When ordered BaHf0.5Zr0.5N2 (I-4, tetragonal) is calculated with r2SCAN (remark: doubtful), the mean electron mass is 0.86 m_e. We ran PBEsol on Ba4Sr2Te3S3 (Cm) (remark: doubtful) and found that its mean electron mass is 0.38 m_e.